Computed values

Within optB88-vdW, a 2D sheet of In$_{3}$GaSe$_{4}$ in Pm, #6 (number of layers: 1) is found to have a ΔH$_{f}$ of -0.50 eV/atom.

The (010) surface of BaN2 in C2/c (6.5 Å film) was studied in DFT-PBEsol, where its DOS near E$_{F}$ (about ±0.2 eV) equals 0.548 states/eV per atom.

Within SCAN, the (11-20) surface of Ga2Al3As5 in Cm (4.0 Å film) is found to have a calculated energy gap of 2.05 eV.

A 2D sheet of 1T-HfS$_{2}$ (N = 4 layers) was studied in PBE+D3(BJ), where its cleavage energy E$_{cl}$ equals 0.43 J/m².